1. Sc6P2Te3S (P-1, triclinic), N_P defect, site fraction 1/6: DFT-PBEsol DOS near EF (about ±0.4 eV) 0.421 states/eV per atom
2. Ag2CuAl2 (R-3m), neutral Al-on-Ag antisite, 35-atom cell: DFT-PBEsol DOS near EF (about ±0.4 eV) 0.308 states/eV per atom
3. Sr3BeN2O (P4/mmm, tetragonal): MACE-MPA-0 (machine-learned potential) lowest q = 0 optical phonon frequency ν_opt (minus sign if imaginary) 74.91 cm^-1
4. Ca2Pd4Ga3Sn (P-4m2), neutral Ga vacancy (4-fold site), 30-atom cell: DFT-r2SCAN DOS near EF (about ±0.4 eV) 0.468 states/eV per atom
5. Pb2Ti4O9F2 (C2/m, monoclinic), V_O^{0} defect (site 3 of 5), 34-atom supercell, referenced to the pure elements: DFT-PBEsol formation energy 5.11 eV
6. AgZn2AlSe4 (100) surface (I-42m, tetragonal), thickness t = 14.4 Å: PBEsol+D3(BJ) (remark: doubtful: it includes the strain energy of another functional's geometry) surface energy σ 0.90 J/m^2
7. Cu4Hg2Ge2Te7S (P1, triclinic): PET-OMAD-S+D3(BJ) (machine-learned potential) formation enthalpy -0.03 eV atom⁻¹
8. magnesium cyanamide (R-3m, rhombohedral): DFT-HSE06 calculated direct gap Eg,dir 5.873 eV
9. In2Ga2Se5Te (Cm, monoclinic), sheet, 2 monolayers: r2SCAN+D3(BJ) (remark: doubtful: the gap is so narrow that the bands may be crossed or inverted) calculated direct gap Eg,dir 0.048 eV
10. CaMg2P2O8 (10-11) surface (P-3, trigonal), thickness t = 3.8 Å: DFT-HSE06 electron affinity (EA) 2.12 eV
11. Ca2Pd3NiAs4 (P-4m2, tetragonal), Ni_i^{0} defect, 30 atoms per supercell: HSEsol DOS near EF (about ±0.4 eV) 0.355 states/eV per atom
12. ScPbIO6 (11-20) surface (P312, trigonal), thickness t = 10.7 Å: DFT (LDA) (remark: doubtful: it includes the strain energy of another functional's geometry) surface energy σ 1.18 J/m^2
13. ZrRhCuSi2 (I-4m2, tetragonal), Au_Cu defect, site fraction 1/5: SOGGA11 DOS near EF (about ±0.4 eV) 0.516 states/eV per atom
14. CsKSr2STe2 (Cm, monoclinic): DFT-HSE06 electron band mass 0.29 m_e
15. PtAuAg2 (110) surface (Pmm2, orthorhombic), thickness t = 9.2 Å: DFT-r2SCAN (remark: doubtful: the k-mesh, or the interpolation on it, may be too coarse) work function Φ 4.92 eV
16. silica (P1, triclinic): DFT-PBEsol a-axis length 4.930 angstrom, unit-cell edge length b 7.101 angstrom, unit-cell edge length c 7.107 angstrom
17. MoMn2Al (Fm-3m, cubic): PBEsol+SOC (remark: doubtful) DOS near EF (about ±0.2 eV) 1.435 states/eV per atom, largest atomic spin magnetic moment 2.550 μB, largest magnitude of the atomic orbital moment μL 0.028 μB
18. NiTeS2 (R-3m, rhombohedral): MACE-MPA-0 (machine-learned potential) atomic volume 20.3 Å³ per atom
19. ZrSn2Se6 (R-3, rhombohedral): rVV10 (remark: doubtful: it relaxed to a cell whose proportions differ from the given one's by over 8%; without LO-TO splitting) highest Γ-point phonon frequency 218 cm^-1
20. SrRhGa3 (I4mm, tetragonal): WC (remark: doubtful: it includes the strain energy of another functional's geometry) formation enthalpy -0.57 eV atom⁻¹
21. RbTlIn2I4 (P2/m, monoclinic): DFT-PBEsol formation enthalpy -0.86 eV atom⁻¹
22. MnP-type WP (Pnma), Br substituting for P, 1 in 16: DFT-r2SCAN substitution energy E_sub 4.02 eV
23. FeRh4Si2 (R-3m), (10-11) surface, 3.5 Å film: DFT-HSE06 work function Φ 4.48 eV
24. Zr2Pt3Si4 (110) surface (Cmce, orthorhombic), thickness t = 10.1 Å: DFT-r2SCAN calculated band gap 0.00 eV
25. Ca2La2Pd2CuAg (Cm, monoclinic): PET-OMat-S (machine-learned potential) atomic volume 25.6 Å³ per atom
26. InAl5P3As3 (P3m1, trigonal): SCAN DOS near EF (about ±0.4 eV) 0.216 states/eV per atom
27. Ru2CuAl3, (010) film, ~12 Å slab cut parallel to {110} of the cubic parent structure, with W occupying the outermost Ru sites: BLYP DOS near EF (about ±0.2 eV) 0.452 states/eV per atom
28. Y3ZnGa3Ge2 (10-10) surface (P-62m, hexagonal), thickness t = 12.2 Å: DFT-r2SCAN DOS near EF (about ±0.2 eV) 0.341 states/eV per atom
29. Nb3Si2 (P4/mbm, tetragonal), Zr_Nb defect (6-fold site), site fraction 1/18: MVS DOS near EF (about ±0.4 eV) 0.521 states/eV per atom
30. TaNb2CrN2 (100) surface (P4/nmm, tetragonal), thickness t = 7.6 Å: DFT-PBEsol (remark: doubtful) magnetization M 0.10 μB/atom
31. ScAgSe2 (100) surface (P2_12_12_1, orthorhombic), thickness t = 9.9 Å: optPBE-vdW (remark: doubtful: it includes the strain energy of another functional's geometry) surface energy σ 0.60 J/m^2
32. ScVFe2 (110) surface (P4/mmm, tetragonal), thickness t = 10.3 Å: vdW-DF3-opt2 DOS near EF (about ±0.2 eV) 0.930 states/eV per atom